Simulation summary

r²SCAN+rVV10 run on Si(100)-(2×1), with one H on each dimer atom, N atom (in C9H17N2Zr; bonded to 2 C and Zr; one of 2 alike) of the adsorbed product of the step Si-H* + ZrCp(NMe2)3 → Si-Zr(C5H5)(NMe2)2* + HNMe2, coverage 0.85 per nm² (remark: the product may have lower forms) finished: length of the N–C bond = 1.45 angstrom, length of the N–Zr bond = 2.05 angstrom, height above the topmost non-hydrogen atom of the adsorbate-free surface = 3.4 angstrom